First-principles data

an isolated pair of neutral P and Mn atoms, lowest electronic state found, the interaction energy over the bare nuclei's repulsion by scalar-relativistic r²SCAN (remark: not checked against measurements) → screening function (1.8 Å apart) -0.000336, screening function (2 Å apart) -0.000727
isolated neutral Ni–Tc diatomic system, lowest-energy state found, ratio of the interatomic potential to the unscreened nuclear repulsion by scalar-relativistic r²SCAN (remark: not checked against measurements) → screening function (0.3 Å apart) 0.134, screening function (0.35 Å apart) 0.105, screening function (0.4 Å apart) 0.0832, screening function (0.45 Å apart) 0.0667, screening function (0.5 Å apart) 0.0543, screening function (0.6 Å apart) 0.0352
an isolated pair of neutral H and Fe atoms, lowest electronic state found, the interaction energy over the bare nuclei's repulsion by scalar-relativistic r²SCAN (remark: not checked against measurements) → screening function (0.6 Å apart) 0.0537, screening function (0.7 Å apart) 0.0351, screening function (0.8 Å apart) 0.0222, screening function (0.9 Å apart) 0.0127, screening function (1 Å apart) 0.00556, screening function (1.1 Å apart) 0.000304
isolated neutral B–Sn diatomic system, lowest-energy state found, ratio of the interatomic potential to the unscreened nuclear repulsion by scalar-relativistic r²SCAN (remark: not checked against measurements) → screening function (1.5 Å apart) 0.00155, screening function (1.6 Å apart) 0.000595, screening function (1.8 Å apart) -0.000745, screening function (2 Å apart) -0.00152
isolated neutral Mn–Rb diatomic system, lowest-energy state found, ratio of the interatomic potential to the unscreened nuclear repulsion by scalar-relativistic r²SCAN (remark: not checked against measurements) → screening function (2 Å apart) 0.000445, screening function (2.2 Å apart) 0.000287, screening function (2.4 Å apart) 0.000183, screening function (2.6 Å apart) 0.000108, screening function (2.8 Å apart) 5.71e-05, screening function (3 Å apart) 2.65e-05
an isolated pair of neutral He and Hf atoms, lowest electronic state found, the interaction energy over the bare nuclei's repulsion by scalar-relativistic r²SCAN (remark: not checked against measurements) → screening function (0.35 Å apart) 0.111, screening function (0.4 Å apart) 0.0895, screening function (0.45 Å apart) 0.0727, screening function (0.5 Å apart) 0.0592
isolated neutral Mg–Rb diatomic system, lowest-energy state found, ratio of the interatomic potential to the unscreened nuclear repulsion by scalar-relativistic r²SCAN (remark: not checked against measurements) → screening function (3 Å apart) 0.000190, screening function (3.25 Å apart) 4.94e-05, screening function (3.5 Å apart) -3.91e-05
isolated neutral Na–Te diatomic system, lowest-energy state found, ratio of the interatomic potential to the unscreened nuclear repulsion by scalar-relativistic r²SCAN (remark: not checked against measurements) → screening function (0.7 Å apart) 0.0337, screening function (0.8 Å apart) 0.0244, screening function (0.9 Å apart) 0.0171, screening function (1 Å apart) 0.0119, screening function (1.1 Å apart) 0.00842, screening function (1.2 Å apart) 0.00604
isolated neutral Ti–Sr diatomic system, lowest-energy state found, ratio of the interatomic potential to the unscreened nuclear repulsion by scalar-relativistic r²SCAN (remark: not checked against measurements) → screening function (0.6 Å apart) 0.0417, screening function (0.7 Å apart) 0.0298, screening function (0.8 Å apart) 0.0212
isolated neutral Sr–Rh diatomic system, lowest-energy state found, ratio of the interatomic potential to the unscreened nuclear repulsion by scalar-relativistic r²SCAN (remark: not checked against measurements) → screening function (2.2 Å apart) -0.000191
isolated neutral Mg–La diatomic system, lowest-energy state found, ratio of the interatomic potential to the unscreened nuclear repulsion by scalar-relativistic r²SCAN (remark: not checked against measurements; r2SCAN's free La atom has a configuration that isn't the lowest in CCSD(T)) → screening function (0.9 Å apart) 0.0160, screening function (1 Å apart) 0.0122, screening function (1.1 Å apart) 0.00956, screening function (1.2 Å apart) 0.00763, screening function (1.3 Å apart) 0.00601, screening function (1.4 Å apart) 0.00462
an isolated pair of neutral H and Sn atoms, lowest electronic state found, the interaction energy over the bare nuclei's repulsion by scalar-relativistic r²SCAN (remark: not checked against measurements) → screening function (0.25 Å apart) 0.229, screening function (0.3 Å apart) 0.187, screening function (0.35 Å apart) 0.151, screening function (0.4 Å apart) 0.122, screening function (0.45 Å apart) 0.0988, screening function (0.5 Å apart) 0.0810
isolated neutral As–Ta diatomic system, lowest-energy state found, ratio of the interatomic potential to the unscreened nuclear repulsion by scalar-relativistic r²SCAN (remark: not checked against measurements) → screening function (0.8 Å apart) 0.0111, screening function (0.9 Å apart) 0.00764
isolated neutral Cl–Sn diatomic system, lowest-energy state found, ratio of the interatomic potential to the unscreened nuclear repulsion by scalar-relativistic r²SCAN (remark: not checked against measurements) → screening function (0.25 Å apart) 0.182, screening function (0.3 Å apart) 0.146, screening function (0.35 Å apart) 0.116, screening function (0.4 Å apart) 0.0933, screening function (0.45 Å apart) 0.0761, screening function (0.5 Å apart) 0.0630
isolated neutral Ge–Cs diatomic system, lowest-energy state found, ratio of the interatomic potential to the unscreened nuclear repulsion by scalar-relativistic r²SCAN (remark: not checked against measurements) → screening function (0.7 Å apart) 0.0233, screening function (0.8 Å apart) 0.0162, screening function (0.9 Å apart) 0.0113, screening function (1 Å apart) 0.00804, screening function (1.1 Å apart) 0.00589, screening function (1.2 Å apart) 0.00439
isolated neutral Ne–Pb diatomic system, lowest-energy state found, ratio of the interatomic potential to the unscreened nuclear repulsion by scalar-relativistic r²SCAN (remark: not checked against measurements; lacks spin-orbit coupling, which matters here) → screening function (1.5 Å apart) 0.00153, screening function (1.6 Å apart) 0.00107, screening function (1.8 Å apart) 0.000516, screening function (2 Å apart) 0.000243, screening function (2.2 Å apart) 0.000108, screening function (2.4 Å apart) 4.19e-05
isolated neutral Si–Mo diatomic system, lowest-energy state found, ratio of the interatomic potential to the unscreened nuclear repulsion by scalar-relativistic r²SCAN (remark: not checked against measurements) → screening function (1.1 Å apart) 0.00869, screening function (1.2 Å apart) 0.00601, screening function (1.3 Å apart) 0.00410, screening function (1.4 Å apart) 0.00268, screening function (1.5 Å apart) 0.00168, screening function (1.6 Å apart) 0.000950
isolated neutral Mo–I diatomic system, lowest-energy state found, ratio of the interatomic potential to the unscreened nuclear repulsion by scalar-relativistic r²SCAN (remark: not checked against measurements) → screening function (0.8 Å apart) 0.0159, screening function (0.9 Å apart) 0.0114, screening function (1 Å apart) 0.00833, screening function (1.1 Å apart) 0.00613, screening function (1.2 Å apart) 0.00452, screening function (1.3 Å apart) 0.00332
isolated neutral H–Cu diatomic system, lowest-energy state found, ratio of the interatomic potential to the unscreened nuclear repulsion by scalar-relativistic r²SCAN (remark: not checked against measurements) → screening function (0.25 Å apart) 0.238, screening function (0.3 Å apart) 0.183, screening function (0.35 Å apart) 0.141, screening function (0.4 Å apart) 0.110, screening function (0.45 Å apart) 0.0861, screening function (0.5 Å apart) 0.0681
isolated neutral P–Ni diatomic system, lowest-energy state found, ratio of the interatomic potential to the unscreened nuclear repulsion by scalar-relativistic r²SCAN (remark: not checked against measurements) → screening function (1.1 Å apart) 0.00563, screening function (1.2 Å apart) 0.00366, screening function (1.3 Å apart) 0.00226, screening function (1.4 Å apart) 0.00123, screening function (1.5 Å apart) 0.000462, screening function (1.6 Å apart) -7.66e-05
isolated neutral N–V diatomic system, lowest-energy state found, ratio of the interatomic potential to the unscreened nuclear repulsion by scalar-relativistic r²SCAN (remark: not checked against measurements) → screening function (0.1 Å apart) 0.501, screening function (0.125 Å apart) 0.438, screening function (0.15 Å apart) 0.385, screening function (0.2 Å apart) 0.298, screening function (0.25 Å apart) 0.231, screening function (0.3 Å apart) 0.183
isolated neutral Ne–Pd diatomic system, lowest-energy state found, ratio of the interatomic potential to the unscreened nuclear repulsion by scalar-relativistic r²SCAN (remark: not checked against measurements) → screening function (0.5 Å apart) 0.0686, screening function (0.6 Å apart) 0.0455, screening function (0.7 Å apart) 0.0311, screening function (0.8 Å apart) 0.0218, screening function (0.9 Å apart) 0.0155, screening function (1 Å apart) 0.0109
isolated neutral P–Pt diatomic system, lowest-energy state found, ratio of the interatomic potential to the unscreened nuclear repulsion by scalar-relativistic r²SCAN (remark: not checked against measurements) → screening function (0.25 Å apart) 0.160, screening function (0.3 Å apart) 0.123, screening function (0.35 Å apart) 0.0965, screening function (0.4 Å apart) 0.0766, screening function (0.45 Å apart) 0.0611, screening function (0.5 Å apart) 0.0490
an isolated pair of neutral Sc and In atoms, lowest electronic state found, the interaction energy over the bare nuclei's repulsion by scalar-relativistic r²SCAN (remark: not checked against measurements) → screening function (1.3 Å apart) 0.00411, screening function (1.4 Å apart) 0.00302, screening function (1.5 Å apart) 0.00221, screening function (1.6 Å apart) 0.00161, screening function (1.8 Å apart) 0.000801, screening function (2 Å apart) 0.000341
isolated neutral Y–Re diatomic system, lowest-energy state found, ratio of the interatomic potential to the unscreened nuclear repulsion by scalar-relativistic r²SCAN (remark: not checked against measurements) → screening function (0.35 Å apart) 0.0820, screening function (0.4 Å apart) 0.0644, screening function (0.45 Å apart) 0.0509, screening function (0.5 Å apart) 0.0400, screening function (0.6 Å apart) 0.0253, screening function (0.7 Å apart) 0.0168
isolated neutral K–Co diatomic system, lowest-energy state found, ratio of the interatomic potential to the unscreened nuclear repulsion by scalar-relativistic r²SCAN (remark: not checked against measurements) → screening function (0.5 Å apart) 0.0664, screening function (0.6 Å apart) 0.0430, screening function (0.7 Å apart) 0.0272
isolated neutral Al–Tl diatomic system, lowest-energy state found, ratio of the interatomic potential to the unscreened nuclear repulsion by scalar-relativistic r²SCAN (remark: not checked against measurements; lacks spin-orbit coupling, which matters here) → screening function (1.6 Å apart) 0.00110, screening function (1.8 Å apart) 0.000465, screening function (2 Å apart) 0.000105, screening function (2.2 Å apart) -9.3e-05, screening function (2.4 Å apart) -0.000192
isolated neutral Mn–Os diatomic system, lowest-energy state found, ratio of the interatomic potential to the unscreened nuclear repulsion by scalar-relativistic r²SCAN (remark: not checked against measurements) → screening function (0.7 Å apart) 0.0179, screening function (0.8 Å apart) 0.0114, screening function (0.9 Å apart) 0.00735
isolated neutral Cu–Zr diatomic system, lowest-energy state found, ratio of the interatomic potential to the unscreened nuclear repulsion by scalar-relativistic r²SCAN (remark: not checked against measurements; r2SCAN's free Zr atom has a configuration that isn't the lowest in CCSD(T)) → screening function (1.5 Å apart) 0.000897, screening function (1.6 Å apart) 0.000553, screening function (1.8 Å apart) 0.000134, screening function (2 Å apart) -0.000106, screening function (2.2 Å apart) -0.000238
isolated neutral O–P diatomic system, lowest-energy state found, ratio of the interatomic potential to the unscreened nuclear repulsion by scalar-relativistic r²SCAN (remark: not checked against measurements) → screening function (0.35 Å apart) 0.167, screening function (0.4 Å apart) 0.135, screening function (0.45 Å apart) 0.111, screening function (0.5 Å apart) 0.0930, screening function (0.6 Å apart) 0.0682, screening function (0.7 Å apart) 0.0496
an isolated pair of neutral Li and Sc atoms, lowest electronic state found, the interaction energy over the bare nuclei's repulsion by scalar-relativistic r²SCAN (remark: not checked against measurements) → screening function (0.3 Å apart) 0.225, screening function (0.35 Å apart) 0.183, screening function (0.4 Å apart) 0.149, screening function (0.45 Å apart) 0.123, screening function (0.5 Å apart) 0.104, screening function (0.6 Å apart) 0.0768
isolated neutral Mg–Cd diatomic system, lowest-energy state found, ratio of the interatomic potential to the unscreened nuclear repulsion by scalar-relativistic r²SCAN (remark: not checked against measurements) → screening function (0.5 Å apart) 0.0668, screening function (0.6 Å apart) 0.0457, screening function (0.7 Å apart) 0.0326, screening function (0.8 Å apart) 0.0240, screening function (0.9 Å apart) 0.0174, screening function (1 Å apart) 0.0124